Calculated properties

molybdenum (Mo) in Im-3m, No. 229, (100) cleavage through a layer of substitutional Sc on Mo sites, 2.52 Sc atoms/nm² (1 per 4 primitive surface cells), charge-neutral supercell, cleaved between atomic layers 1.58 Å apart
functional: r2SCAN
remark: r2SCAN probably overstates the clean faces' magnetism
traction (at a rigid opening of 0.25 Å): 28.8 GPa
traction (at a rigid opening of 0.45 Å): 37.7 GPa
traction (at a rigid opening of 0.65 Å): 39.5 GPa
traction (at a rigid opening of 0.9 Å): 36.0 GPa
traction (at a rigid opening of 1.4 Å): 25.0 GPa
traction (at a rigid opening of 2.2 Å): 11.7 GPa